Computed values

formula & space group & theory & cell volume per atom [Å^3/atom] \\
\hline
Ga9Ca2Sr & R-3m, no. 166 & DFT-r2SCAN & 20.5 \\
Zn4SeSTe2 & I-4 & PBEsol0 & 24.0 \\
Co4SiGe3 & Cm, no. 8 & PET-OMat-S (machine-learned potential) & 13.0 \\
Zr3Ir2Cu & Cmmm & DFT-r2SCAN & 17.6 \\